Simulation summary

Crystal, Case, Functional, Remark, Result
gas-phase dissociative ionization e⁻ + AsMe2(NEtMe) → AsMe(NEtMe) + CH3⁺ + 2 e⁻, -, r²SCAN-D4//ωB97X-D3(BJ), not checked against measurements, thermochemical threshold E_th(0 K) 12.49 eV
"thermal ALD of CuAl on Al/Cu-terminated η2-CuAl(001) (axes b < c < a) from Cu(hfac)(vtms), then Al(CH3)3", "doses: 10 Pa for 2 s then 100 Pa for 10 s, with 5 s purges, hfac: hexafluoroacetylacetonate, vtms: vinyltrimethylsilane, SiC5H12", a mean-field microkinetic model on RPBE//rev-vdW-DF2 (worse than guessing on published processes), "this model missed its lab check; the precursor already loosens a ligand as it lands; the model has no sink for the precursor's carbon, so any that stays limits growth; saturation is unsure, as dense layers rebuild the surface; no growth of CuAl, with solid Al2O3 favoured; that may be false, as this functional puts deposition too far uphill", net per-cycle Al growth at 100 °C 0.00 atoms/nm²; net per-cycle Cu growth at 100 °C 0.00 atoms/nm²; net per-cycle Al growth at 200 °C 0.00 atoms/nm²; net per-cycle Cu growth at 200 °C 0.00 atoms/nm²